DFT results

GGA-PBEsol gives CrB (chromium monoboride) (Cmcm) (+2% uniaxial strain along [010]) a lowest optical phonon at the zone centre (negative if imaginary) of 277.6 cm⁻¹.
GGA-PBE gives fluorite-type cobalt disilicide (+3% shear strain between [001] and [110]) a lowest optical phonon at the zone centre (negative if imaginary) of 316.5 cm⁻¹.
GGA-PBEsol predicts that t-zirconia (+3% uniaxial strain along [001], other dimensions held) has a lowest optical phonon at the zone centre (negative if imaginary) of 84.69 cm⁻¹.
PET-MAD-S 1.6 (machine-learned potential) gives Sn3Ge2Si (Cm) a lowest optical phonon at the zone centre (negative if imaginary) of 52.96 cm⁻¹.
GGA-PBEsol predicts that SnTiBa2O6 (Fm-3m) (-2.4% biaxial strain in the (001) plane) has a lowest optical phonon at the zone centre (negative if imaginary) of 84.51 cm⁻¹, a mean electronic relative permittivity of 5.250, a long-wavelength refractive index (mean over directions) of 2.291 and a birefringence (extraordinary less ordinary index) of -0.006.
MACE-MPA-0 (machine-learned potential) predicts that LiNbO3-type magnesium metasilicate (-2.4% uniaxial strain along [1-100], other dimensions held) has a lowest optical phonon at the zone centre (negative if imaginary) of 269.3 cm⁻¹.
GGA-PBE gives Rh (rhodium) (P63/mmc) a lowest optical phonon at the zone centre (negative if imaginary) of 88.85 cm⁻¹.
MACE-MPA-0 (machine-learned potential) gives Ge2ZrSnO6 (Fm-3m) a lowest optical phonon at the zone centre (negative if imaginary) of -261.8 cm⁻¹.
PET-OMat-S (machine-learned potential) gives ordered Ta0.5Nb0.5N (P3m1) a lowest optical phonon at the zone centre (negative if imaginary) of -32.12 cm⁻¹.
GGA-PBE predicts that ordered Cd0.5Zn0.5O (R3m) (+0.5% biaxial strain in the (11-20) plane) has a lowest optical phonon at the zone centre (negative if imaginary) of 61.44 cm⁻¹.
MACE-MPA-0 (machine-learned potential) predicts that CrTiN2 (P2/m) has a lowest optical phonon at the zone centre (negative if imaginary) of 60.86 cm⁻¹.
r²SCAN gives SrTiO3 (strontium titanate) (P4mm) a lowest optical phonon at the zone centre (negative if imaginary) of -41.46 cm⁻¹.